Computed values

| Crystal | Symmetry | System | Method | Remark | Result |
|---|---|---|---|---|---|
| monoclinic ZrO2 | P2_1/c | vacancy–niobium defect pair (v_O–Nb_Zr), charge -1, spin 1, on the O site with 4 Zr at a mean 2.21 Å, about C1 symmetry, nucleus: O with 3 Zr at 2.14 to 2.23 Å and 1 Nb at 2.25 Å, 2.25 Å from the atom with the most spin | PBEsol on HSE06 geometries | - | Fermi contact hyperfine coupling a_iso of ¹⁷O 1.80 MHz; ¹⁷O anisotropic HFCC A_aniso (A∥ = A_iso + 2A_aniso) 1.24 MHz; oxygen-17 quadrupole coupling constant (QCC) -1.26 MHz; spin-up minus spin-down electron count in the atom's Voronoi cell 0.061 electrons |
| amorphous gallium-zinc oxide (1:5 Ga:Zn) | - | Ga atom (bonded to 4 O; 3.95 Å from the defect) at an O vacancy holding one H (charge +1; as H on metal; the missing O was bonded to 1 Ga and 3 Zn; nearest metals Zn at 1.7 Å, Zn at 2.1 Å, Zn at 2.2 Å, Ga at 3.0 Å and Zn at 3.4 Å) | LAK on r²SCAN geometries | such values missed their lab check; a learned potential made the glass | NQCC C_Q for Ga-71 -17.8 MHz |
| an O vacancy with 2 N in place of 2 O beside it near the interface of amorphous HfO2 on amorphous In2O3 | - | 1.3 Å into the amorphous In2O3 from interface 1 | HISS | one site in one model; one charge is only metastable; the defect moves or rebonds away from this site; a nearby site is lower; a lower state of another sort isn't counted; an unsure charge correction; the same calculation in HSE06 missed its lab check | (+5/+4) charge transition level above the a-In2O3 VBM 4.40 eV |
| h-BN | P63/mmc | Be on B's site next to a vacancy of N, at the measured lattice, charge +1, spin 1/2, about Cs symmetry, nucleus: B with 3 N at 1.43 to 1.48 Å, 2.39 Å from the atom with the most spin, mean of 2 alike | r²SCAN on HSE06 geometries | this charge is never the stable one | nuclear quadrupole coupling constant of ¹¹B 3.60 MHz; spin-up minus spin-down electron count in the atom's Voronoi cell 0.012 electrons |
| α-AlF3(01-12) at its fivefold site | - | reaction Al(CF3COO)* + F* + CF3COOH(g) → Al(CF3COO)2* + HF(g) at a top Al atom (originally bonded to 5 F), 1.92 nm² cell | rev-vdW-DF2//r²SCAN+rVV10 | not checked against measurements; a state may be metastable | energy of reaction for ligand uptake 0.38 eV |
| the reaction Si3H8* → SiH3SiHSiH3* + H* on Si-terminated Mo3Si(110) precovered with 5.9 I per nm² | - | 1.35 nm² cell | harmonic transition-state theory on RPBE//rev-vdW-DF2 | an adsorbate has partly split; the layer rearranges into a higher form than its reference, and a lower one may exist | base-10 logarithm of the per-site reverse rate constant in s⁻¹ at 300 °C and unit coverages 11.6 |
| Au substituted at the Mo position in non-crystalline MoN | - | avg. over sites | r2SCAN meta-GGA | a learned potential made the glass | QTAIM charge of Au -0.14 e; volume of the Bader basin of Au 18.1 Å³; magnetic moment of the gold atom, m(Au) 0 μB; shortest Au–X distance (X = any atom) 2.17 Å |
| 4H-SiC | - | titanium–beryllium defect pair (Ti_Si–Be_Si), first defect on the hexagonal (h) and second on the cubic (k) Si site, net magnetic moment 1 μB when the charge is -1 and 0 μB when it is -2 | DD-r²SCAN | the carrier changes its orbital on the way; such barriers missed their lab check, and real ones can be far lower | classical barrier for electron capture at charge state -1 (configuration-coordinate diagram) 0.79 eV; non-radiative electron-capture barrier by Marcus theory, starting from charge state -1 1.14 eV; E_b (Marcus), hole capture, q = -2 0.16 eV |
| amorphous In-Zn oxide (In:Zn = 1:5) | - | Zn atom (bonded to 5 O at 1.95 to 2.33 Å), defect-free, quenched sample 6 | r2SCAN meta-GGA | such values missed their lab check; a learned potential made the glass | electric quadrupole interaction constant C_Q(⁶⁷Zn) -15.7 MHz; asymmetry parameter η of the electric field gradient tensor 0.46 |
| a-In–Ga–Zn–O with cation ratio In:Ga:Zn = 4:1:1 | - | O atom (bonded to 1 In and 2 Ga; 3.22 Å from the defect) at an O vacancy (charge +2; the missing O was bonded to 2 In and 1 Ga; nearest metals In at 2.3 Å, Ga at 2.6 Å, In at 2.8 Å, Zn at 3.0 Å and In at 3.8 Å) | HSE06 on r²SCAN geometries | such values missed their lab check; a learned potential made the glass; the sign means little, as η is near 1 | nuclear quadrupole coupling constant C_Q of ¹⁷O -5.09 MHz |
| Si2CN4 | Aea2 | W on Si's site | r2SCAN meta-GGA | - | nearest-neighbor W-N distance (charge state +2) 1.84 Å; tungsten displacement from the lattice site in the +2 charge state 0.07 Å; nearest-neighbor W-N distance (charge state +1) 1.89 Å; tungsten displacement from the lattice site in the +1 charge state 0.19 Å; nearest-neighbor W-N distance (charge state 0) 1.92 Å; tungsten displacement from the lattice site in the 0 charge state 0.29 Å |
| RuSi | Pm-3m | under a constant hydrostatic pressure of 4 GPa, in tension along [111], other stresses relaxed, stress and strain counted from the hydrostatic state | RPBE | past the first instability in r2SCAN | tensile stress (true) at 25% extension 20.4 GPa; tensile stress (true) at 27.5% extension 20.5 GPa; tensile stress (true) at 30% extension 20.5 GPa; tensile stress (true) at 32.5% extension 20.4 GPa; tensile stress (true) at 35% extension 20.3 GPa; tensile stress (true) at 37.5% extension 20.3 GPa |